DFT results

According to r2SCAN+rVV10, the reaction Si-O + NH3 → Si-NH2 + H-O of one molecule with one Si-O bond in amorphous SiO_x (x = 1.5) in a supercell of composition Si44O66 (at one 1.63 Å bond picked for a low transition state, with the attacked Si bonded to 3 O and 1 Si, and the leaving O to 2 Si at an angle of 157° to the bond) (remark: the glass is a bond-switching model; the highest of 2 saddles; a higher saddle may lie on the way) has a ZPE correction to the TS energy (relative to the gas-phase molecule and the empty glass) of 0.10 eV. According to r2SCAN+rVV10, the reaction Si-H + HBr → Si-Br + H2 of one molecule with one Si-H bond in hydrogenated amorphous silicon, with 10% H (modelled as H12Si108) (at one 1.49 Å bond picked for a low transition state, with the attacked Si bonded to H at 1.49, Si at 2.32, Si at 2.32 and Si at 2.35 Å, and the leaving H to 1 Si) (remark: a learned potential made the glass; other bonds change too; some cells of the glass have a lower form; the highest of 3 saddles; a higher saddle may lie on the way) has a ZPE correction to the TS energy (relative to the gas-phase molecule and the empty glass) of -0.01 eV.